Computed values

Compound & Space group & Case & Functional & Remark & Result \\
\hline
amorphous Ga-Zn oxide (Ga:Zn = 1:1) & - & O atom (bonded to 1 Ga and 2 Zn; 3.96 Å from the defect) at interstitial H (charge +1; as a hydroxyl; nearest metals Ga at 2.2 Å, Zn at 2.4 Å, Zn at 2.5 Å, Zn at 2.6 Å and Ga at 2.7 Å) & r2SCAN & not checked against measurements; a learned potential made the glass; without the cell's charged background, about 0.2 eV higher per unit of positive charge; with the core hole its sign may differ & initial-state O 1s core-level binding energy shift relative to the O average in the defect-free film -0.17 eV; O 1s binding energy shift in the initial-state approximation, relative to the same atom without the defect 0.07 eV \\
TiN(111) + 1 ML O (next-layer N sites) + 1/3 ML H (on O) & - & tetrakis(dimethylamido)hafnium adsorbed on a full inhibitor layer of trimethoxy(propyl)silane (bound by Si(nPr)(OMe)3 + H* → SiC5H13O2* + CH4O; 1.8 per nm²), lateral cell area 1.62 nm², under 10 Pa of gas & transition-state theory on rev-vdW-DF2//r²SCAN+rVV10 & not checked against measurements; with estimated vibrations & log₁₀ of the equilibrium fractional surface coverage of the undissociated molecule at 250 °C, reactions excluded -8.4 \\
TaC & Fm-3m & Au migration by the interstitial mechanism & r2SCAN & - & Bader charge on Au in the most stable configuration -0.96 e; magnetic moment of Au in the lowest-energy state 0.0 μ_B; relaxation volume in the lowest-energy state 26.1 Å^3; minimum Au-C distance in the ground state 2.10 angstrom; minimum Au-Ta distance in the ground state 2.51 angstrom \\
monolayer MoS$_{2}$ with 2.9 Cl per nm² adsorbed & - & reaction Cl(g) → Cl(surface), 1.40 nm² surface cell & RPBE//r²SCAN+rVV10 & not checked against measurements; a rebuilt layer, which a real surface needn't reach; this coverage is unstable against its neighbours, or a lower structure was missed & integral reaction energy at this coverage, averaged from zero coverage -0.53 eV \\
the reaction Mo((CH3)3CN)2(N(CH3)2)2* → Mo((CH3)3CN)2(CH3NCH2)(N(CH3)2)* + H* on Mo(110) precovered with 9.1 NH per nm² & - & 1.75 nm² cell & harmonic transition-state theory on optB88-vdW//rev-vdW-DF2 & the same calculation in rev-vdW-DF2 missed its lab check on clean surfaces' barriers; the layer rearranges into a higher form than its reference, and a lower one may exist; may be too fast, as any rise to the separated fragments isn't counted & base-10 logarithm of the reaction probability per incident gas molecule at 300 °C, if not blocked by the layer -11.0 \\
ZnEt2 adsorbed on hydroxylated β-Ga2O3(010), with 5.8 terminal OH and 5.8 bridging OH per nm² & - & adsorbed as the whole molecule, 0.73 per square nanometre & RPBE-D3//r²SCAN+rVV10 & not checked against measurements & electronic adsorption energy ΔE$_{ads}$, exothermic negative -0.89 eV \\
O vacancy in amorphous Ga–Zn–O with a cation ratio Ga:Zn of 1:2 & - & E$_{F}$ at the CBM, referenced to ½O$_{2}$ & HISS & a learned potential made the glass; not checked against measurements & spread (σ) between samples of the formation energy at the lowest-energy site, charge state +2 0.40 eV; spread (σ) between samples of the formation energy at the lowest-energy site, charge state 0 0.17 eV \\
hexagonal lanthanum sesquioxide & P-3m1 & $\mathrm{Nb_{La}}$ defect & HSE06 & less sure for a partly filled d or f shell; r2SCAN misplaces the host's 4f levels; the host's gap may be too narrow & double donor level (2+/1+) above E$_{v}$ 3.81 eV; double donor level (2+/1+) below E$_{c}$ 1.46 eV; transition level (1+/1-) above E$_{v}$ 4.28 eV; transition level (1+/1-) below E$_{c}$ 1.00 eV \\
splitting of molecularly adsorbed B2 into 2 B adatoms on Al/Ir-terminated IrAl(110) & - & - & rev-vdW-DF2 & - & TS bond distance of the cleaving B–B bond 2.60 angstrom; rigid-slab imaginary frequency at the first-order saddle point, given as a positive number 160 cm^-1; net Bader charge on the adsorbate in the activated complex -0.13 e; ZPE(TS) − ZPE(reactant state) -0.06 eV \\
iPrOH adsorbed on fluorinated rutile TiO2(110), with 5.2 terminal F and 5.2 bridging F per nm² & - & adsorbed as the whole molecule, 0.87 per square nanometre & r²SCAN+rVV10 & the surface is metastable, as it has a lower form & surface deformation energy 1.04 eV; energy cost of distorting the adsorbate from its free geometry to its adsorbed geometry 0.06 eV; interaction term of the adsorption energy, with adsorbate and surface in their deformed geometries -1.84 eV; nonlocal dispersion component of E$_{ads}$ -0.34 eV \\
clean tungsten (110) surface & - & H2O adsorbed on a full inhibitor layer of acetylacetone (enol) (bound by Hacac → C5H7O2* + ½ H2; 2.7 per nm²), 1.48 nm² supercell & r²SCAN+rVV10 & - & shortest distance from the molecule's O to the surface's W 2.28 angstrom; shortest distance from the molecule's H to the surface's O 1.82 angstrom; largest O-H bond stretch on adsorption 3 %; adsorbate net charge from Bader analysis -0.02 e \\
Cl abstraction from adsorbed cyclo[CH(SiCl$_{2}$)CHCHCHCH] giving adsorbed cyclo[CH(SiCl)CHCHCHCH] and adsorbed Cl on Ru/Si-terminated CsCl-type RuSi(110) & - & - & r²SCAN+rVV10//rev-vdW-DF2 & not checked against measurements & Δ$_{r}$E for separately adsorbed species 0.37 eV \\
gas-phase reaction Zr(NMe2)4 + H2S → Zr(NMe2)3(SH) + HNMe2 & - & - & transition-state theory on r²SCAN-D4//PBE0-D3(BJ) & not checked against measurements; the reactants first form a complex; the barrier from the reactants' complex may be much higher & common logarithm of the pseudo-unimolecular rate constant in s⁻¹ at 200 °C with the co-reactant at 100 Pa 3.4; common logarithm of the pseudo-unimolecular rate constant in s⁻¹ at 300 °C with the co-reactant at 100 Pa 3.2; common logarithm of the pseudo-unimolecular rate constant in s⁻¹ at 400 °C with the co-reactant at 100 Pa 3.1 \\
α-quartz SiO2 & P3221 & Mg on Si's site, charge -2, C2 symmetry & RPBE at r²SCAN's lattice & - & average distance between the defect Mg atom and 4 neighboring O atoms 1.901 angstrom \\
vacant O site near the boundary between non-crystalline Al$_{2}$O$_{3}$ and non-crystalline InGa$_{3}$Zn$_{2}$O$_{8}$ & - & site in the amorphous InGa$_{3}$Zn$_{2}$O$_{8}$ film, 4.9 Å off interface 1, bonds to 1 gallium, 1 indium and 1 zinc & TASK & one site in one model; a metastable level in HSE06; the glass itself may hold the carrier; a lower structure may be missing; the same calculation in HSE06 missed its lab check & Fermi level above the amorphous InGa$_{3}$Zn$_{2}$O$_{8}$ VBM at which charge states +2 and +1 have equal formation energy 2.07 eV \\
fivefold site of ScF$_{3}$(100) & - & ligand transfer F* + Hacac → acac* + HF, which hands acac to a top Sc atom (originally bonded to 5 F), 1.62 nm² surface cell & HSE06-D3(BJ)//r²SCAN+rVV10 & r2SCAN+rVV10 missed its lab check on barriers; a higher saddle may lie on the way; a lower path may exist & activation energy from the adsorbed state 1.06 eV; transition state energy with respect to the separated reactants -0.75 eV; energy barrier of the back reaction from the adsorbed products 1.00 eV; overall barrier including desorption (largest rise from any state to a later one) 1.06 eV \\
Si-terminated NiSi$_{2}$(111) slab with one C atom substituted for Si in its uppermost atomic plane & - & C displaced from the lattice site after relaxation & rev-vdW-DF2 & - & height of the carbon atom over the uppermost atoms of the pristine surface -0.69 angstrom; off-center displacement of C 0.80 angstrom; C–Si nearest-neighbour distance 1.96 angstrom; C–Ni nearest-neighbour distance 1.98 angstrom; QTAIM charge of C -1.36 e; maximum relaxation distance of any host atom 0.43 angstrom \\
InGaZnO$_{4}$ in the amorphous phase & - & In atom (with a share of the trapped electrons; neighbours O at 2.14, 2.16, 2.28 and 2.58 Å; nearest metal Zn at 2.55 Å; 3.28 Å from the defect) at interstitial H (charge -1; as a hydroxyl; nearest metals Zn at 2.5 Å, Ga at 2.6 Å, Ga at 2.6 Å, Zn at 2.7 Å and In at 3.0 Å) & HSE06 ΔSCF on r²SCAN geometries & not checked against measurements; a learned potential made the glass; it may ionize in a larger cell; metals trap two of the electrons, and in HSE06 such forms are almost never as stable as charge +1; includes a lasting rearrangement of the glass; without the cell's charged background, about 0.2 eV higher per unit of positive charge & core-electron binding energy shift ΔCEBE of In 3d from the In mean in the defect-free film -0.64 eV \\
Al2O3 on Ge(001) & - & O atom (bonded to 2 Ge at 1.91 Å and 1 Al at 1.91 Å; 0.5 Å into the amorphous Al2O3 from the interface) in a stack & r²SCAN ΔSCF on HSE06 geometries & atoms' shifts narrowly missed their lab check; one small model of the interface & O 1s CLS vs. mean BE inside a-Al$_{2}$O$_{3}$ 0.57 eV \\
bare Ru(0001) & - & 1,2-ethanedithiol adsorbed, 1.01 nm² cell & rev-vdW-DF2//r²SCAN+rVV10 & this method missed its lab check on desorption & ΔE$_{ads}$ for the molecularly adsorbed state (negative = stable) -2.58 eV \\
the reaction Al(C2H5)(acac)* → Al(acac)* + C2H5* on Al/Co-terminated CoAl(110) & - & acac: acetylacetonate & optB88-vdW//rev-vdW-DF2 & the same calculation in rev-vdW-DF2 missed its lab check; the program warned about an electronic state & intrinsic activation energy of the surface step, from the adsorbed reactant 0.83 eV \\
SiHCl$_{2}$/NiSi(111) with mixed Ni/Si termination & - & - & r²SCAN+rVV10//rev-vdW-DF2 & the same calculation in rev-vdW-DF2 missed its lab check & formation energy referenced to gas-phase HCl, SiH$_{4}$ and H$_{2}$ -2.81 eV \\
Zr-doped SrTiO$_{3}$ perovskite (1 Zr replacing Ti per 4 f.u.) & - & monodomain (110) film commensurately strained to SrRuO$_{3}$, P1 phase, a ≤ b in pseudocubic notation, fixed-strain conditions at 0 K & r²SCAN+rVV10 with PBEsol's Born charges and ε∞ & this method missed its lab check; for one orientation of the dopants; seems to include a switch that may be irreversible; the cell is polar, so this may be a frozen ferroelectric's response; omits the quantum motion that keeps real SrTiO3 non-polar & large-signal ε$_{r}$ (E ⊥ film plane, ±1 MV/cm) 229; change in out-of-plane polarization from 0 to 1 MV/cm, for the stiffer sign of the field 19.64 μC/cm²; energy-storage density W at 1 MV/cm normal to the film in the stiffer sense 3.03 J/cm³ \\
gas-phase reaction Cr(CO)5(PMe3) → Cr(CO)5 + PMe3 & - & - & PBE0-D3(BJ) & this method missed its lab check & bond dissociation enthalpy (BDE) at 298 K 213.8 kJ/mol; reaction entropy ΔS$_{r}$ (298 K, 1 bar) 161 J/(mol K) \\
monoclinic hafnium(IV) oxide & - & $\mathrm{F_{O}}$-$\mathrm{H_{i}}$, O sublattice position coordinated by 3 Hf atoms, mean separation 2.08 Å, total spin magnetization 0 μB (charge state 0), 1 μB (charge state -1) & DD-r²SCAN & one charge is never the lowest (negative U) & acceptor level (0/1-) above E$_{v}$ 6.17 eV; acceptor level (0/1-) below E$_{c}$ 0.41 eV \\
trigonal tellurium & P3$_{1}$21 & $\mathrm{W_{i}}$ defect & r²SCAN+rVV10 with HSE06 band edges & a lower state may be missing; a charge may not be stable; this method missed its lab check & highest stable charge state 3 e; lowest stable net charge -1 e \\
amorphous In-Ga-Zn-O (In:Ga:Zn = 2:1:1) & - & O atom (bonded to 2 In and 1 Ga; 3.53 Å from the defect) at an O vacancy holding two H (charge +2; as one H on metal and a hydroxyl; the missing O was bonded to 2 Ga and 1 Zn; nearest metals Ga at 1.8 Å, Ga at 1.9 Å, Zn at 2.1 Å, Ga at 2.5 Å and Ga at 3.7 Å) & LAK on r²SCAN geometries & such values missed their lab check; a learned potential made the glass & nuclear quadrupole coupling constant C_Q of ¹⁷O -2.71 MHz \\
CpRh(COD)/O$_{2}$/NH$_{3}$ thermal ALD process for Rh on Rh(111) & - & doses: 10 Pa for 2 s then 100 Pa for 10 s then 100 Pa for 10 s, with 5 s purges, cod: 1,5-cyclooctadiene & a mean-field microkinetic model on rev-vdW-DF2 (worse than guessing on published processes) & this model missed its lab check; the model has no sink for the precursor's carbon, so any that stays limits growth; no sign that the precursor is stable; the precursor may go on decomposing, so the real window may end far lower; the film may be impure & top of the ALD temperature window over a 50 to 400 °C sweep 400 °C \\
adsorbed HF on Cu(111) & - & - & optB88-vdW//rev-vdW-DF2 & the same calculation in rev-vdW-DF2 missed its lab check on binding energies & harmonic Gibbs free energy of adsorption at 10 Pa and 200 °C 0.70 eV; harmonic Gibbs free energy of adsorption at 10 Pa and 300 °C 0.88 eV; harmonic Gibbs free energy of adsorption at 10 Pa and 400 °C 1.05 eV \\
amorphous Al$_{2}$O$_{3}$ surface bearing 7.2 OH groups per nm² & - & reaction O-H* + MoOCl4 → O-MoOCl3* + HCl at a full inhibitor layer of acetylacetone (enol) (bound by Hacac + OH* → C5H7O2* + H2O; 3.6 per nm²), less one molecule per cell,, lateral cell area 1.11 nm², under 10 Pa of gas & transition-state theory on optB88-vdW//r²SCAN+rVV10 & not checked against measurements; from a constrained structure, not a true saddle; one patch of a glass that a learned potential made; the slab has a lower form; with estimated vibrations & activation energy for reaction out of the adsorbed state from the Arrhenius equation at 400 °C 0.21 eV; decadic logarithm of the rate coefficient in s⁻¹ for reaction out of the adsorbed state at 400 °C 10.7; base-10 logarithm of the reverse rate coefficient in s⁻¹ at 400 °C 8.8; log10 of the reactive sticking coefficient at 400 °C -0.3 \\
aqueous-phase Ge–N bond scission by F⁻ in the model cluster Ge(OH)$_{3}$-NH$_{2}$ for the oxidised surface of germanium nitride & - & extra explicit waters: 3, etchant: 1 M, mechanism: associative & ωB97M-V/C-PCM//B3LYP-D4 & this method missed its lab check & Gibbs free energy of association of the separated reactants into the reactant complex at 25 °C 13.3 kJ/mol; free energy of the Ge–F bond-forming transition state TS1 relative to the isolated reactants at 25 °C 23.9 kJ/mol; relative free energy ΔG of the adduct IM1 at 25 °C (separated reactants taken as zero) 7.6 kJ/mol; Gibbs energy ΔG of transition state 2 (transfer of hydrogen) relative to the infinitely separated reactants at 25 °C 26.7 kJ/mol; Gibbs free energy change from the separated reactants to the second intermediate, an adduct, at 25 °C 20.1 kJ/mol; Gibbs energy ΔG of transition state 3 (hydrogen transfer step) with respect to infinitely separated reactants at 25 °C 28.9 kJ/mol \\
the first intermediate in the aqueous cleavage of the Si-N bond of Si(NH2)2(OH)-N(SiH3)2 (a cluster model of silicon nitride) by HF2⁻ & - & 3 further explicit waters, etchant at 1 mol/L, associative path; at this point: adduct & ωB97M-V/SMD//B3LYP-D4 & - & Si-N WBO (bond to leaving group) 0.65; IAO net charge q(Si) of the central atom 1.79 e; IAO charge on the leaving N -1.34 e; Wiberg bond index of the newly formed Si–F bond 0.48 \\